Relaxed structures from a DFT study of these cases:
- an O vacancy with added 2 F near the interface of monoclinic HfO2(001) on amorphous SiO2
- an O vacancy near the interface of monoclinic HfO2(001) on amorphous SiO2

They can include metastable forms and reference structures, such as a clean host or a free molecule. Learned potentials proposed many of the starting structures, and made any amorphous part.

A periodic cell (F2Hf50O177Si39, charge +2), relaxed in HSE06:
268
Lattice="11.4649 0 0 0.1224 11.5557 0 0 0 26.6217" pbc="T T T"
O 0.524 4.073 0.047
O 10.487 1.823 0.104
O 2.874 8.637 0.082
O 7.935 8.833 0.105
O 3.442 11.318 0.102
O 1.185 6.73 0.216
O 6.13 4.145 0.316
O 2.776 2.29 0.519
O 9.623 5.285 0.527
O 0.585 9.297 0.501
O 7.446 0.254 0.619
Hf 5.682 11.394 0.646
O 5.46 7.01 0.742
Hf 3.551 6.774 0.904
Hf 9.993 9.005 0.954
Hf 0.776 2.226 1.208
Hf 7.74 4.482 1.239
Hf 9.116 0.782 1.392
Hf 4.7 3.184 1.381
Hf 2.391 10.087 1.539
Hf 0.116 5.579 1.567
Hf 6.811 7.996 1.664
O 1.182 0.305 1.789
O 8.289 2.678 1.821
O 3.599 4.907 1.769
O 5.834 9.73 1.895
O 10.617 7.345 2.01
O 5.451 1.45 2.378
O 10.113 10.686 2.405
O 0.89 3.769 2.541
O 7.73 6.162 2.465
O 3.265 8.344 2.57
O 10.81 1.738 2.742
O 8.601 8.662 2.724
O 6.287 4.019 2.831
O 1.636 6.257 2.846
O 3.825 10.948 2.805
O 3.511 2.839 3.228
O 10.305 5.103 3.229
O 8.121 0.543 3.283
O 1.224 9.72 3.267
O 5.865 7.568 3.485
Hf 0.319 11.537 3.637
Hf 7.121 2.275 3.666
Hf 2.602 4.61 3.68
Hf 9.477 6.952 3.689
Hf 4.814 9.334 3.737
Hf 3.95 1.043 4.019
Hf 10.838 3.343 4.137
Hf 1.754 7.921 4.113
Hf 8.648 10.292 4.084
Hf 6.295 5.683 4.157
O 1.916 0.764 4.435
O 8.834 3.024 4.513
O 4.302 5.376 4.5
O 6.637 10.005 4.479
O 11.209 7.545 4.572
O 5.839 1.297 5.048
O 1.281 3.622 5.108
O 8.19 5.913 5.123
O 10.521 10.536 5.056
O 3.622 8.233 5.175
O 11.13 1.452 5.35
O 6.575 3.763 5.388
O 2.047 6.063 5.43
O 8.934 8.362 5.385
O 4.356 10.7 5.368
O 3.571 2.041 5.906
O 1.346 8.972 5.923
O 8.26 11.297 5.927
O 10.476 4.37 5.962
O 5.938 6.6 6.058
Hf 1.576 1.72 6.272
Hf 8.46 4.044 6.319
Hf 10.844 8.6 6.314
Hf 6.265 10.957 6.28
Hf 3.913 6.351 6.362
Hf 9.883 0.409 6.69
Hf 5.294 2.74 6.699
Hf 3.084 9.646 6.745
Hf 0.752 5.048 6.762
Hf 7.685 7.328 6.774
O 8.939 2.217 7.138
O 2.121 11.437 7.093
O 4.347 4.524 7.163
O 11.291 6.837 7.242
O 6.736 9.13 7.152
O 6.178 1.047 7.678
O 1.621 3.345 7.729
O 10.845 10.26 7.66
O 8.55 5.644 7.78
O 3.989 7.954 7.801
O 4.77 10.506 7.947
O 0.071 1.264 7.97
O 6.993 3.615 7.987
O 2.429 5.91 8.051
O 9.339 8.167 8.05
O 8.783 0.058 8.527
O 4.231 2.404 8.541
O 1.965 9.276 8.528
O 11.132 4.694 8.625
O 6.647 7.021 8.703
Hf 7.87 1.858 8.866
Hf 5.68 8.799 8.93
Hf 1.038 11.083 8.887
Hf 3.297 4.19 8.952
Hf 10.22 6.478 9.05
Hf 4.644 0.581 9.271
Hf 9.375 9.802 9.289
Hf 0.113 2.874 9.351
Hf 7.074 5.18 9.417
Hf 2.479 7.53 9.429
O 2.658 0.214 9.729
O 9.6 2.46 9.839
O 7.406 9.54 9.818
O 5.073 4.85 9.875
O 0.509 7.102 9.928
O 11.161 10.115 10.248
O 6.513 0.784 10.286
O 1.994 3.105 10.326
O 8.931 5.366 10.418
O 4.417 7.724 10.439
O 7.309 3.248 10.511
O 5.096 10.189 10.517
O 0.407 0.97 10.582
O 2.813 5.558 10.646
O 9.633 7.881 10.807
O 8.924 11.237 10.988
O 4.272 1.597 11.084
O 2.141 8.824 11.131
O 11.235 3.847 11.253
Hf 2.264 1.305 11.467
O 6.7 6.038 11.531
Hf 9.207 3.584 11.562
Hf 4.695 5.845 11.647
Hf 6.966 10.579 11.569
Hf 0.118 8.183 11.732
Hf 6.092 2.233 11.801
Hf 3.891 9.283 11.877
Hf 10.823 11.473 11.981
Hf 1.524 4.584 12.051
F 7.102 8.578 12.231
O 8.969 10.414 12.209
Hf 8.442 6.883 12.327
F 3.063 11.102 12.305
O 4.985 3.844 12.535
O 1.483 6.839 12.598
O 11.392 9.802 12.749
O 9.647 1.63 12.823
O 2.519 2.89 12.85
O 7.142 0.737 12.863
O 7.637 3.086 13.012
O 9.296 5.004 13.042
O 4.037 7.615 13.023
O 0.855 0.641 13.133
O 5.429 10.525 13.059
O 10.498 7.054 13.186
O 3.257 5.329 13.31
O 4.741 1.589 13.604
Si 8.245 1.717 13.649
Si 3.957 3.097 13.59
O 0.418 4.743 13.647
Si 2.72 6.827 13.642
Si 10.556 5.569 13.951
Si 5.065 0.065 14.256
O 8.076 7.085 14.265
O 1.792 9.852 14.317
Si 0.959 11.28 14.484
O 10.878 11.049 14.972
O 3.827 3.46 15.105
O 2.341 7.402 15.097
O 3.97 11.064 15.1
O 8.206 1.705 15.262
O 6.202 0.246 15.358
O 10.345 5.338 15.527
O 9.04 9.173 15.486
Si 1.705 8.821 15.583
Si 8.269 7.747 15.724
O 1.582 0.421 15.751
O 0.143 8.717 15.944
Si 10.418 9.834 15.979
Si 6.904 1.4 16.242
O 5.995 2.743 16.394
O 6.818 7.933 16.372
Si 2.97 11.142 16.359
Si 4.606 3.588 16.51
O 4.779 5.173 16.721
O 2.531 9.612 16.739
O 9.077 6.953 16.905
Si 10.257 5.861 17.064
O 0.186 6.549 17.501
O 10.268 10.413 17.454
O 3.491 0.365 17.592
O 3.577 3.005 17.587
O 4.62 7.71 17.604
O 7.199 0.797 17.699
Si 6.12 8.328 17.766
Si 4.227 6.16 17.894
O 6.331 9.915 17.874
O 2.647 6.023 18.088
O 10 4.726 18.222
Si 3.119 1.715 18.427
O 1.541 1.702 18.709
Si 1.22 6.382 18.734
Si 7.043 11.094 18.722
Si 10.091 10.621 19.042
O 6.691 7.675 19.146
O 5.013 5.652 19.204
O 8.495 10.705 19.336
O 10.761 0.402 19.442
O 1.335 7.738 19.581
Si 10.724 4.401 19.679
O 0.664 5.205 19.684
O 4.006 1.742 19.751
Si 0.411 1.485 19.856
O 10.772 9.399 19.856
O 5.968 11.389 19.88
O 11.052 2.857 19.964
Si 6.167 6.419 20.025
O 7.402 5.441 20.311
O 1.83 10.135 20.446
Si 0.738 8.93 20.466
Si 4.845 0.773 20.725
O 9.814 4.867 20.932
O 1.201 1.007 21.209
O 5.465 6.804 21.443
O 5.871 1.681 21.561
Si 8.343 5.006 21.551
Si 2.207 11.235 21.589
O 3.815 11.529 21.571
O 5.246 4.176 21.971
O 0.539 8.486 22.017
O 7.77 3.589 22.152
Si 6.273 2.993 22.385
Si 5.038 5.684 22.531
O 8.3 6.184 22.687
O 1.711 10.596 23.017
O 3.543 5.794 23.072
Si 0.742 9.319 23.388
O 5.992 5.835 23.829
O 6.072 2.491 23.924
Si 7.388 6.593 23.975
O 10.775 9.79 23.951
O 7.119 8.156 24.247
O 10.136 0.682 24.33
O 11.236 2.969 24.413
O 1.698 4.675 24.352
Si 3.214 5.159 24.529
O 8.278 10.403 24.494
O 3.534 1.417 24.59
O 1.327 8.388 24.579
O 10.698 5.481 24.759
Si 9.807 10.749 24.792
Si 4.806 2.426 24.897
O 4.122 3.875 24.939
Si 0.327 4.344 25.054
Si 11.09 1.599 25.202
O 8.129 6.011 25.303
Si 7.276 9.398 25.279
O 1.126 1.076 25.693
O 3.446 6.21 25.679
O 5.943 10.178 25.71
Si 9.668 6.19 25.769
Si 2.765 1.089 25.978
O 10.135 7.693 26.018
Si 1.376 8.205 26.175
O 5.199 1.817 26.375
O 9.964 10.751 26.417

A periodic cell (F2Hf50O177Si39, charge +2), relaxed in HSE06:
268
Lattice="11.4649 0 0 0.1224 11.5557 0 0 0 26.6217" pbc="T T T"
O 0.522 4.065 0.049
O 10.491 1.813 0.109
O 2.874 8.631 0.079
O 7.939 8.828 0.104
O 3.445 11.313 0.097
O 1.182 6.724 0.213
O 6.148 4.138 0.318
O 2.784 2.283 0.526
O 9.627 5.282 0.518
O 0.588 9.291 0.504
O 7.451 0.244 0.637
O 5.46 7.005 0.746
Hf 5.684 11.389 0.659
Hf 3.551 6.771 0.91
Hf 9.998 8.999 0.956
Hf 0.783 2.217 1.209
Hf 7.757 4.471 1.241
Hf 9.124 0.771 1.401
Hf 4.716 3.181 1.386
Hf 2.397 10.085 1.535
Hf 0.122 5.571 1.565
Hf 6.821 7.985 1.66
O 1.183 0.296 1.785
O 8.302 2.668 1.83
O 3.608 4.898 1.765
O 5.847 9.719 1.894
O 10.621 7.335 2.007
O 5.467 1.444 2.386
O 10.123 10.677 2.411
O 0.902 3.762 2.541
O 7.74 6.155 2.461
O 3.275 8.342 2.563
O 10.819 1.731 2.746
O 8.61 8.657 2.727
O 6.301 4.011 2.831
O 1.651 6.254 2.834
O 3.842 10.95 2.788
O 3.534 2.838 3.237
O 10.312 5.091 3.226
O 8.138 0.536 3.302
O 1.24 9.719 3.273
O 5.881 7.565 3.485
Hf 0.327 11.532 3.642
Hf 7.133 2.268 3.672
Hf 2.615 4.605 3.674
Hf 9.486 6.945 3.689
Hf 4.826 9.329 3.727
Hf 3.963 1.035 4.02
Hf 10.85 3.333 4.138
Hf 1.762 7.914 4.109
Hf 8.661 10.28 4.095
Hf 6.309 5.677 4.152
O 1.926 0.779 4.417
O 8.85 3.008 4.523
O 4.315 5.378 4.486
O 6.649 10.007 4.479
O 11.218 7.54 4.567
O 5.858 1.289 5.059
O 1.295 3.611 5.105
O 8.203 5.902 5.117
O 10.535 10.524 5.061
O 3.631 8.228 5.16
O 4.36 10.696 5.347
O 11.134 1.431 5.359
O 6.592 3.755 5.388
O 2.059 6.052 5.42
O 8.944 8.357 5.381
O 3.592 2.017 5.922
O 1.359 8.948 5.929
O 10.493 4.358 5.962
O 5.949 6.594 6.047
O 8.28 11.271 5.969
Hf 1.59 1.717 6.266
Hf 8.478 4.025 6.321
Hf 10.854 8.602 6.314
Hf 6.271 10.957 6.277
Hf 3.925 6.348 6.351
Hf 9.902 0.39 6.719
Hf 5.314 2.739 6.708
Hf 3.096 9.643 6.728
Hf 0.776 5.034 6.756
Hf 7.689 7.327 6.763
O 2.104 11.418 7.048
O 4.354 4.518 7.142
O 6.744 9.13 7.144
O 8.954 2.191 7.165
O 11.317 6.832 7.237
O 6.207 1.035 7.699
O 1.648 3.335 7.724
O 10.855 10.247 7.659
O 8.571 5.645 7.758
O 3.995 7.954 7.772
O 4.779 10.517 7.911
O 0.08 1.266 7.97
O 7.022 3.612 7.98
O 9.353 8.16 8.05
O 2.447 5.904 8.051
O 2.003 9.293 8.547
O 4.295 2.434 8.566
O 11.148 4.674 8.605
O 8.826 0.038 8.672
O 6.666 7.034 8.675
Hf 7.881 1.845 8.897
Hf 5.675 8.807 8.914
Hf 1.062 11.094 8.867
Hf 3.328 4.197 8.953
Hf 10.256 6.466 9.029
Hf 4.68 0.574 9.267
Hf 0.13 2.865 9.346
Hf 9.36 9.731 9.348
Hf 7.118 5.196 9.38
Hf 2.5 7.532 9.422
O 2.671 0.311 9.652
O 5.115 4.915 9.828
O 7.371 9.515 9.847
O 9.61 2.422 9.883
O 0.545 7.068 9.939
O 11.179 10.184 10.21
O 6.586 0.775 10.335
O 2 3.122 10.314
O 8.976 5.342 10.364
O 4.41 7.728 10.381
O 7.306 3.276 10.519
O 5.023 10.258 10.458
O 0.451 0.99 10.591
O 2.864 5.545 10.668
O 9.711 7.861 10.747
O 4.307 1.588 11.082
O 11.224 3.855 11.226
O 2.174 8.743 11.178
Hf 2.317 1.312 11.463
Hf 9.19 3.619 11.54
O 6.788 6.137 11.484
O 8.981 10.505 11.508
Hf 4.778 5.904 11.591
Hf 6.851 10.534 11.624
Hf 0.195 8.156 11.738
Hf 6.096 2.233 11.84
Hf 3.982 9.251 11.909
Hf 10.863 11.491 11.929
Hf 1.505 4.568 12.009
F 6.1 8.636 12.12
F 2.958 11.023 12.174
Hf 8.512 6.984 12.326
O 5.042 3.957 12.482
O 8.451 9.536 12.455
O 1.49 6.73 12.617
O 11.267 9.79 12.698
O 9.642 1.531 12.795
O 2.543 2.917 12.814
O 7.167 0.685 12.879
O 7.694 3.054 13.017
O 9.259 5.088 13.011
O 4.002 7.499 13.011
O 5.276 10.708 13.072
O 0.836 0.627 13.15
O 10.538 7.065 13.206
O 3.238 5.2 13.408
O 4.802 1.794 13.581
Si 3.928 3.374 13.577
O 0.37 4.667 13.614
Si 8.261 1.663 13.652
Si 2.716 6.734 13.672
Si 10.559 5.556 13.933
Si 4.969 0.268 14.249
O 8.011 7.24 14.204
O 1.733 9.862 14.288
Si 0.888 11.281 14.506
O 10.796 11.022 14.935
O 3.786 11.393 15.031
O 3.837 3.468 15.146
O 2.317 7.4 15.084
O 8.195 1.67 15.265
O 6.091 0.317 15.386
O 10.342 5.327 15.506
Si 1.715 8.841 15.565
O 9.024 9.173 15.601
Si 8.214 7.77 15.728
O 1.398 0.376 15.856
O 0.168 8.765 15.999
Si 10.411 9.852 16.019
Si 6.882 1.426 16.252
O 6.027 2.801 16.435
O 6.759 7.938 16.368
Si 2.897 11.22 16.361
Si 4.618 3.616 16.541
O 4.772 5.207 16.745
O 2.624 9.633 16.656
O 8.985 6.875 16.857
Si 10.209 5.837 17.046
O 0.109 6.572 17.5
O 10.296 10.48 17.476
O 3.426 0.395 17.617
O 3.595 3.032 17.624
O 4.576 7.738 17.623
O 7.184 0.803 17.7
Si 6.082 8.339 17.774
Si 4.179 6.187 17.904
O 6.324 9.921 17.882
O 2.591 6.051 18.043
O 9.978 4.696 18.202
Si 3.103 1.752 18.459
O 1.525 1.771 18.746
Si 1.171 6.406 18.711
Si 7.033 11.104 18.726
O 6.655 7.671 19.145
Si 10.087 10.657 19.064
O 4.93 5.684 19.237
O 8.487 10.725 19.34
O 10.753 0.432 19.488
O 1.304 7.76 19.558
Si 10.698 4.412 19.673
O 0.633 5.224 19.665
O 3.993 1.752 19.779
Si 0.403 1.516 19.894
O 10.755 9.424 19.871
O 5.956 11.398 19.883
O 11.032 2.881 20.013
Si 6.121 6.425 20.033
O 7.349 5.431 20.3
O 1.818 10.149 20.449
Si 0.723 8.945 20.466
Si 4.838 0.776 20.74
O 9.778 4.908 20.903
O 1.205 1.022 21.233
Si 8.31 5.019 21.534
O 5.451 6.813 21.464
O 5.866 1.68 21.576
Si 2.202 11.24 21.6
O 3.811 11.524 21.583
O 5.24 4.178 21.985
O 0.538 8.485 22.014
O 7.765 3.595 22.144
Si 6.271 2.995 22.392
Si 5.029 5.685 22.547
O 8.271 6.199 22.666
O 1.705 10.594 23.024
O 3.533 5.788 23.085
Si 0.739 9.312 23.389
O 5.983 5.839 23.844
O 6.083 2.497 23.934
Si 7.38 6.601 23.971
O 10.77 9.78 23.952
O 7.111 8.162 24.248
O 10.143 0.673 24.332
O 11.221 2.966 24.417
O 1.704 4.647 24.36
Si 3.213 5.148 24.542
O 8.278 10.405 24.499
O 3.544 1.418 24.595
O 1.326 8.382 24.578
O 10.71 5.484 24.756
Si 9.809 10.743 24.795
Si 4.817 2.425 24.907
O 4.133 3.874 24.955
Si 0.325 4.337 25.056
Si 11.09 1.595 25.206
O 8.139 6.016 25.286
Si 7.275 9.4 25.283
O 1.132 1.082 25.692
O 3.439 6.205 25.686
O 5.945 10.181 25.718
Si 9.674 6.192 25.762
Si 2.771 1.088 25.979
O 10.14 7.693 26.017
Si 1.377 8.198 26.174
O 5.208 1.812 26.383
O 9.968 10.745 26.42

A periodic cell (F2Hf50O177Si39, charge +1, net moment 1 μB), relaxed in HSE06:
268
Lattice="11.4649 0 0 0.1224 11.5557 0 0 0 26.6217" pbc="T T T"
O 10.493 1.829 0.109
O 0.523 4.079 0.055
O 2.877 8.644 0.084
O 7.942 8.838 0.108
O 3.449 11.325 0.096
O 1.183 6.735 0.22
O 6.152 4.152 0.321
O 2.782 2.298 0.522
O 9.63 5.296 0.527
O 0.589 9.305 0.507
O 7.452 0.263 0.62
O 5.462 7.022 0.745
Hf 5.687 11.404 0.669
Hf 3.554 6.786 0.931
Hf 10 9.013 0.968
Hf 0.782 2.233 1.219
Hf 7.757 4.487 1.253
Hf 9.121 0.788 1.402
Hf 4.72 3.194 1.393
Hf 2.401 10.098 1.544
Hf 0.126 5.586 1.581
Hf 6.823 7.994 1.672
O 1.189 0.312 1.783
O 8.307 2.685 1.827
O 3.615 4.912 1.769
O 5.856 9.734 1.895
O 10.628 7.353 2.014
O 5.467 1.455 2.377
O 10.123 10.692 2.404
O 0.905 3.776 2.546
O 7.742 6.168 2.47
O 3.277 8.356 2.564
O 10.819 1.746 2.742
O 8.614 8.666 2.727
O 6.303 4.021 2.837
O 1.66 6.267 2.839
O 3.849 10.962 2.784
O 3.537 2.853 3.234
O 10.317 5.111 3.232
O 8.133 0.551 3.284
O 1.242 9.735 3.272
O 5.877 7.575 3.484
Hf 0.332 11.552 3.647
Hf 7.141 2.286 3.685
Hf 2.62 4.62 3.691
Hf 9.492 6.964 3.708
Hf 4.83 9.344 3.735
Hf 3.967 1.051 4.026
Hf 1.763 7.932 4.124
Hf 8.662 10.299 4.094
Hf 10.856 3.351 4.151
Hf 6.315 5.691 4.172
O 1.933 0.789 4.416
O 8.854 3.029 4.522
O 4.321 5.388 4.492
O 6.652 10.01 4.476
O 11.223 7.553 4.579
O 5.858 1.309 5.05
O 10.537 10.549 5.049
O 1.303 3.634 5.107
O 8.213 5.926 5.126
O 3.636 8.248 5.158
O 11.148 1.462 5.34
O 4.371 10.716 5.343
O 6.6 3.773 5.396
O 2.067 6.074 5.426
O 8.953 8.38 5.389
O 3.594 2.041 5.913
O 1.36 8.972 5.926
O 8.273 11.312 5.919
O 10.499 4.381 5.964
O 5.957 6.612 6.051
Hf 1.593 1.737 6.274
Hf 8.482 4.048 6.341
Hf 10.854 8.618 6.34
Hf 6.278 10.966 6.283
Hf 3.932 6.36 6.369
Hf 9.895 0.416 6.7
Hf 5.315 2.749 6.72
Hf 3.106 9.656 6.733
Hf 0.776 5.061 6.778
Hf 7.703 7.345 6.793
O 2.131 11.443 7.049
O 4.363 4.531 7.149
O 6.753 9.146 7.146
O 8.968 2.23 7.155
O 11.325 6.857 7.253
O 10.868 10.283 7.644
O 6.204 1.047 7.684
O 1.65 3.354 7.723
O 8.578 5.655 7.777
O 4.003 7.966 7.763
O 0.093 1.286 7.947
O 4.784 10.522 7.908
O 7.024 3.619 7.994
O 2.454 5.917 8.054
O 9.361 8.185 8.066
O 8.795 0.059 8.522
O 2.01 9.301 8.528
O 4.287 2.433 8.562
O 11.156 4.702 8.62
O 6.662 7.03 8.677
Hf 7.884 1.857 8.899
Hf 5.674 8.81 8.926
Hf 1.073 11.105 8.859
Hf 3.333 4.202 8.965
Hf 10.248 6.503 9.065
Hf 4.691 0.571 9.288
Hf 0.131 2.881 9.346
Hf 7.12 5.201 9.417
Hf 2.491 7.552 9.438
Hf 9.369 9.836 9.359
O 2.679 0.273 9.682
O 5.115 4.911 9.836
O 7.399 9.462 9.834
O 9.62 2.422 9.873
O 0.545 7.09 9.95
O 11.245 10.126 10.191
O 6.577 0.791 10.307
O 2.006 3.114 10.314
O 8.983 5.352 10.397
O 4.396 7.724 10.365
O 5.078 10.263 10.447
O 0.439 0.992 10.546
O 7.32 3.269 10.53
O 2.86 5.541 10.659
O 9.724 7.862 10.788
O 4.292 1.586 11.09
O 8.964 10.94 11.148
O 11.238 3.849 11.239
O 2.18 8.785 11.178
Hf 2.288 1.289 11.469
O 6.778 6.105 11.499
Hf 9.201 3.595 11.569
Hf 4.767 5.892 11.612
Hf 7.032 10.447 11.629
Hf 0.177 8.202 11.746
Hf 6.112 2.183 11.827
Hf 10.759 11.505 11.835
Hf 4.02 9.278 11.893
Hf 1.521 4.565 12.011
F 6.047 8.596 12.063
F 3.025 11.052 12.239
Hf 8.52 6.944 12.371
O 5.041 3.916 12.461
O 1.486 6.75 12.587
O 8.268 9.065 12.652
O 11.104 9.817 12.689
O 9.666 1.622 12.82
O 2.546 2.896 12.823
O 7.214 0.668 12.899
O 7.653 3.059 13.029
O 3.997 7.529 13.005
O 0.806 0.596 13.102
O 9.33 5.005 13.053
O 5.376 10.675 13.057
O 10.544 7.045 13.237
O 3.265 5.229 13.355
O 4.811 1.747 13.587
Si 3.958 3.301 13.553
Si 2.712 6.746 13.638
Si 8.27 1.69 13.66
O 0.444 4.682 13.653
Si 10.603 5.535 13.956
Si 5.014 0.212 14.233
O 1.665 9.801 14.237
O 7.995 7.025 14.294
Si 0.84 11.239 14.44
O 10.774 10.984 14.966
O 3.831 11.277 14.992
O 3.87 3.491 15.113
O 2.307 7.367 15.072
O 8.198 1.687 15.279
O 6.099 0.308 15.405
O 10.386 5.313 15.537
Si 1.683 8.802 15.531
O 9.015 9.073 15.598
O 1.418 0.353 15.756
Si 8.208 7.667 15.759
O 0.147 8.702 15.992
Si 10.389 9.785 16.008
Si 6.889 1.423 16.257
Si 2.891 11.181 16.289
O 6.757 7.892 16.401
O 6.023 2.79 16.457
Si 4.615 3.609 16.527
O 2.587 9.607 16.616
O 4.771 5.194 16.77
O 8.972 6.808 16.924
Si 10.221 5.798 17.074
O 10.267 10.399 17.476
O 3.401 0.37 17.552
O 3.565 3.01 17.581
O 0.104 6.552 17.553
O 4.567 7.731 17.65
O 7.197 0.796 17.707
Si 6.077 8.331 17.786
Si 4.18 6.176 17.924
O 6.321 9.915 17.876
O 2.595 6.025 18.077
O 10.001 4.643 18.221
Si 3.085 1.718 18.405
O 1.511 1.742 18.72
Si 1.175 6.375 18.747
Si 7.039 11.092 18.721
Si 10.082 10.616 19.056
O 6.649 7.688 19.171
O 4.939 5.683 19.258
O 8.485 10.702 19.349
O 10.755 0.397 19.457
O 1.312 7.724 19.601
O 3.983 1.709 19.723
Si 10.707 4.376 19.694
O 0.645 5.185 19.699
Si 0.4 1.481 19.875
O 10.758 9.399 19.885
O 5.968 11.384 19.888
O 11.031 2.842 20.033
Si 6.125 6.434 20.049
O 7.359 5.445 20.311
Si 0.725 8.923 20.483
O 1.826 10.12 20.454
Si 4.832 0.77 20.712
O 9.781 4.88 20.919
O 1.204 0.994 21.214
O 5.84 1.705 21.541
Si 8.313 5.016 21.543
O 5.457 6.826 21.481
Si 2.208 11.223 21.593
O 3.814 11.521 21.571
O 5.228 4.194 21.989
O 0.535 8.479 22.034
O 7.75 3.595 22.143
Si 6.252 3.002 22.382
Si 5.029 5.7 22.561
O 8.279 6.194 22.678
O 1.716 10.588 23.023
O 3.535 5.815 23.099
Si 0.742 9.317 23.4
O 6.066 2.487 23.916
O 5.991 5.843 23.854
Si 7.387 6.607 23.981
O 10.775 9.798 23.953
O 10.141 0.687 24.334
O 7.116 8.169 24.252
O 11.23 2.977 24.42
O 1.704 4.665 24.364
O 8.281 10.41 24.498
O 3.535 1.431 24.594
Si 3.213 5.166 24.553
O 1.327 8.388 24.589
O 10.709 5.493 24.761
Si 9.81 10.755 24.8
Si 4.809 2.433 24.905
O 4.135 3.887 24.944
Si 0.327 4.349 25.065
Si 11.093 1.605 25.21
O 8.144 6.026 25.296
Si 7.277 9.41 25.291
O 1.131 1.083 25.687
O 3.441 6.215 25.702
O 5.947 10.192 25.72
Si 9.68 6.205 25.773
Si 2.768 1.098 25.984
O 10.143 7.707 26.019
Si 1.379 8.21 26.186
O 5.206 1.828 26.379
O 9.971 10.756 26.42
